Formula; Case; Theory; Remark; Result
H-terminated Si(100)-(2×1) with one H per dimer atom; reaction Si-H* + ZrI4 → Si-ZrI3* + HI (ligand exchange on a hydrogen-ended surface), calculated in a cell of 1.18 square nanometers; transition-state theory on r2SCAN+rVV10; not checked against measurements; "lg(k/s⁻¹) for passage over the barrier from the adsorbed state at 300 °C -1.5; lg(k/s⁻¹) for passage over the barrier from the adsorbed state at 400 °C 0.6"
α-cristobalite SiO2(101) with a surface NH2 density of 4.9 nm⁻²; "etch step (*O)SiF3 + HF(g) + HF(g) → *OH + HF(g) + SiF4(g) (HF breaking the last Si-O back bond, with a second HF as the proton's relay; once the site has reacted with 2 HF), computational cell spanning 1.63 nm² in the surface plane"; transition-state theory on RPBE//r2SCAN+rVV10; "r2SCAN+rVV10 missed its lab check on barriers; a higher saddle may lie on the way; a lower path may exist; a proton is already shared or passed in the adsorbed state; other bonds change too; the surface is metastable, as it has a lower form"; "log10 of the rate constant in s⁻¹ for passage from the adsorbed state through the TS at 25 °C -18.1; log10 of the rate constant in s⁻¹ for passage from the adsorbed state through the TS at 250 °C -4.7; log10 of the rate constant in s⁻¹ for passage from the adsorbed state through the TS at 600 °C 2.5"
β-Si3N4(0001) terminated with 6.0 NH2 and 6.0 NH groups per nm²; "reaction Si-N-H* + Si2Cl6 → Si-N-Si(SiCl3)Cl2* + HCl (next cycle's ligand exchange; following N-H* + SiCl4 → N-SiCl3* + HCl and then N-SiCl3* + NH3 → N-SiCl2(NH2)* + HCl and then N-SiCl2(NH2)* + NH3 → N-SiCl(NH2)2* + HCl and then N-SiCl(NH2)2* + NH3 → N-Si(NH2)3* + HCl; the grafted Si is bonded to one NH of the surface; SiCl3 = trichlorosilyl), calculated in a cell of 1.50 square nanometers"; transition-state theory on rev-vdW-DF2//r2SCAN+rVV10; "r2SCAN+rVV10 missed its lab check on barriers; the products lie above the transition state"; "lg(k/s⁻¹) for passage over the barrier from the adsorbed state at 100 °C 10.8; lg(k/s⁻¹) for passage over the barrier from the adsorbed state at 200 °C 11.4; lg(k/s⁻¹) for passage over the barrier from the adsorbed state at 300 °C 11.8; lg(k/s⁻¹) for passage over the barrier from the adsorbed state at 400 °C 12.2"
Ge(111) with a single hydrogen atom chemisorbed on each first-layer germanium atom; etch step (*Ge)GeH2(OH) → *GeH + GeH(OH)(g) (GeH(OH) leaving), computational cell spanning 1.25 nm² in the surface plane; transition-state theory on r2SCAN+rVV10; this method missed its lab check on barriers; "decadic logarithm of the rate coefficient in s⁻¹ for passage over the barrier at 25 °C -12.6; decadic logarithm of the rate coefficient in s⁻¹ for passage over the barrier at 250 °C -1.1; decadic logarithm of the rate coefficient in s⁻¹ for passage over the barrier at 600 °C 5.1"